Computed values

Crystal; Symmetry; System; Method; Work function φ [eV]
IrSnS4; C2/m; sheet, 1 layer; r2SCAN+SOC; 6.45
MnAl; P4/mmm, tetragonal; (101) facet, 12.8 Å film; rVV10; 4.75